First-principles data

| crystal | method | d_min(C–Ni), adsorbate C to surface Ni [Å] | d_min(H–Ni), adsorbate H to surface Ni [Å] | d_min(N–Ni), adsorbate N to surface Ni [Å] | C-H bond length of the adsorbed species [Å] | longest intra-adsorbate C-C bond length [Å] | C-N bond length of the adsorbed species [Å] |
|---|---|---|---|---|---|---|---|
| CH3C(CH2)(CH3)NH2* on Ni(111) | rev-vdW-DF2 | 2.02 | 1.79 | 2.01 | 1.15 | 1.54 | 1.50 |